DFT results

With DFT-PBEsol, we obtain for monoclinic In4Al2N5P in #8 ((001) in-plane biaxial strain of +2.4%) a density of states within about 0.4 eV of the Fermi energy of 0.058 states/eV per atom, an E(ε) − E(0) of 12.47 meV atom⁻¹ and a mean in-plane normal stress in the tension-positive convention of 5.510 GPa. Calculations on trigonal Ge2Pb5C5 in #156 (under 1 GPa) with SCAN yield a density of states within about 0.4 eV of the Fermi energy of 0.303 states/eV per atom. With rSCAN, we obtain for cubic ScB12 a density of states within about 0.4 eV of the Fermi energy of 0.076 states/eV per atom. Calculations on orthorhombic RuCo2NiSi8 (ruthenium cobalt nickel silicide) in #47 (shear strain of +1.2% between the [010] and [100] directions) with DFT-PBE yield a density of states within about 0.4 eV of the Fermi energy of 0.345 states/eV per atom. Calculations on filled skutterudite LaRu4P12 with DFT (LDA) yield a density of states within about 0.4 eV of the Fermi energy of 0.175 states/eV per atom. With DFT-PBEsol, we obtain for Hf2Ti2AlN3 in P-3m1 (-0.75% biaxial strain in the (0001) plane) a density of states within about 0.4 eV of the Fermi energy of 0.286 states/eV per atom, an E(ε) − E(0) of 2.027 meV atom⁻¹ and a mean in-plane normal stress in the tension-positive convention of -3.288 GPa. Calculations on trigonal NbWMo2S8 (niobium tungsten molybdenum sulfide) in #156 with DFT-PBE (remark: doubtful) yield a density of states within about 0.4 eV of the Fermi energy of 0.187 states/eV per atom. Calculations on trigonal Ti4Nb2CN5 in #164 with DFT-PBEsol yield a density of states within about 0.4 eV of the Fermi energy of 0.351 states/eV per atom. With DFT (r2SCAN), we obtain for orthorhombic Zr3Ti4N7 (zirconium titanium nitride) in #71 ((100) in-plane biaxial strain of -3%) a density of states within about 0.4 eV of the Fermi energy of 0.369 states/eV per atom. With DFT-PBE, we obtain for WReSe3Te in Imm2 (remark: doubtful) a density of states within about 0.4 eV of the Fermi energy of 0.436 states/eV per atom and a spin polarisation near the Fermi level of 25.06 %. With PBE+D3, we obtain for rubidium-intercalated graphite (RbC8) (-1.5% uniaxial deformation along [010]) (remark: doubtful) a density of states within about 0.4 eV of the Fermi energy of 0.182 states/eV per atom. With DFT-PBE, we obtain for a two-dimensional (2D) nanosheet of InF2 (indium fluoride) a density of states within about 0.4 eV of the Fermi energy of 0.289 states/eV per atom.